DFT results

Eu$_{4}$BiI$_{5}$ in #12 was studied in r²SCAN+U, where its Néel temperature equals 10 K, its mean-field critical temperature equals 30 K and its asymptotic Curie temperature equals -29 K.

Ti2CrPt2CuAl2 in P-4m2 was studied in r2SCAN meta-GGA (remark: The state that began with all its spins parallel has moments of quite other sizes, and lies 204 meV per spin above this order in r2SCAN, which is far more than in the model. So its spins don't follow the model, and none of these values can be relied on), where its Néel temperature equals 47 K, its mean-field critical temperature equals 54 K, its asymptotic Curie temperature equals -8.1 K and its magnon energy bandwidth equals 82 meV.

MgVGe in #129 was studied in r2SCAN meta-GGA (remark: The state that began with all its spins parallel has lost its moments, and lies 51 meV per spin above this order in r2SCAN, which is far less than parallel spins do in the model. So its spins don't follow the model, and none of these values can be relied on), where its Néel temperature equals 194 K.

LaFeRhSi$_{2}$ in #119 was studied in r2SCAN meta-GGA, where its Néel temperature equals 223 K, its mean-field critical temperature equals 419 K, its magnon energy bandwidth equals 202 meV and its spin-wave velocity along the fastest direction equals 120 km/s.

CaMn$_{2}$O$_{4}$ in #57 was studied in r2SCAN meta-GGA, where its Néel temperature equals 184 K, its mean-field critical temperature equals 277 K, its asymptotic Curie temperature equals -116 K, its magnon energy bandwidth equals 53 meV and its spin-wave velocity along the fastest direction equals 9.2 km/s. As measured, CaMn2O4 (Pbcm) has a Néel temperature of 225 K (orthorhombic).

ScCoRhIn in #216 was studied in r2SCAN meta-GGA, where its Néel temperature equals 85 K and its spin-wave velocity along the fastest direction equals 65 km/s.

Ni$_{2}$GaO$_{2}$(BO$_{3}$) ludwigite was studied in r²SCAN+U, where its Néel temperature equals 27 K, its mean-field critical temperature equals 45 K and its asymptotic Curie temperature equals 0.022 K.

Within r2SCAN meta-GGA, MnGeS$_{3}$ in #14 is found to have a Néel temperature of 24 K.

Within r2SCAN meta-GGA, Fe$_{2}$NbGa in #123 is found to have a Néel temperature of 988 K, a mean-field critical temperature of 1270 K, an asymptotic Curie temperature of 256 K, a magnon energy bandwidth of 712 meV, a spin-wave velocity along the fastest direction of 96 km/s and a magnon velocity (minimum) of 80 km/s.

Within r2SCAN meta-GGA, FeNbO4 in Pnc2 is found to have a Néel temperature of 171 K, a mean-field critical temperature of 341 K, an asymptotic Curie temperature of -385 K, a magnon energy bandwidth of 38 meV, a spin-wave velocity along the fastest direction of 16 km/s and a magnon velocity (minimum) of 2.0 km/s. Experimentally, FeNbO4 (monoclinic, P2/c) has a Néel temperature of 36.81 K (magnetisation) and a Curie-Weiss temperature of -122 K (fit above 60 K, minor α-Fe2O3 impurity, Curie-Weiss fit).

VIrSi in #62 was studied in r2SCAN meta-GGA, where its Néel temperature equals 410 K, its mean-field critical temperature equals 602 K, its spin-wave velocity along the fastest direction equals 53 km/s and its magnon velocity (minimum) equals 23 km/s.

Sr$_{2}$Fe$_{2}$Ge$_{2}$C in #12 was studied in r2SCAN meta-GGA, where its Néel temperature equals 311 K, its mean-field critical temperature equals 761 K, its magnon energy bandwidth equals 225 meV and its spin-wave velocity along the fastest direction equals 80 km/s.